RPBE-D3//r²SCAN+rVV10 gives BF3 adsorbed on chlorinated monoclinic HfO2(-111), with 2.3 terminal Cl and 6.9 bridging Cl per nm² (coverage 0.76 per nm², intact) (remark: not checked against measurements) an adsorption energy (negative if bound) of -0.19 eV.

rev-vdW-DF2 predicts that SiCl2 adsorbed on bare TiN(100) (coverage 0.86 per nm², intact) (remark: the same calculation in r2SCAN+rVV10 missed its lab check) has an adsorption energy (negative if bound) of -2.24 eV.

r²SCAN+rVV10 predicts that aniline adsorbed on bare θ-TaN(0001), ending in Ta (coverage 1.12 per nm², intact) (remark: this method missed its lab check; the surface is metastable, as it has a lower form) has an adsorption energy (negative if bound) of -4.64 eV.

RPBE-D3//r²SCAN+rVV10 gives InCl$_{3}$ on α-quartz SiO$_{2}$(0001) with 9.7 geminal silanols per nm² (coverage 0.70 per nm², intact) (remark: the same calculation in r2SCAN+rVV10 missed its lab check; counts from the monomer, though the vapour can be largely dimers) an adsorption energy (negative if bound) of -0.90 eV.

RPBE//rev-vdW-DF2 gives AlH$_{2}$I* on Al/Ni-terminated NiAl(110) (remark: the same calculation in rev-vdW-DF2 missed its lab check) an adsorption energy (negative if bound) of -1.47 eV and a formation energy (against Al(s), HI(g) and H2(g)) of -1.59 eV.

HSE06-D3//r²SCAN+rVV10 gives MoO2Cl2 adsorbed on fluorinated anatase TiO2(101), with 5.2 terminal F and 5.2 bridging F per nm² (coverage 0.86 per nm², intact) (remark: not checked against measurements; at best metastable, as a reacted form is lower in r2SCAN+rVV10) an adsorption energy (negative if bound) of -0.58 eV.

HSE06-D3//r²SCAN+rVV10 gives CHF$_{3}$ on the unpassivated (111) face of bixbyite-phase In$_{2}$O$_{3}$ (coverage 0.56 per nm², intact) (remark: not checked against measurements) an adsorption energy (negative if bound) of -0.50 eV.

rev-vdW-DF2//r²SCAN+rVV10 gives Ti(NMe2)4 adsorbed on hydroxylated hexagonal La2O3(0001), with 10.0 OH per nm² (coverage 0.83 per nm², intact) (remark: not checked against measurements; one of several forms of this termination; the surface is metastable, as it has a lower form) an adsorption energy (negative if bound) of -0.92 eV.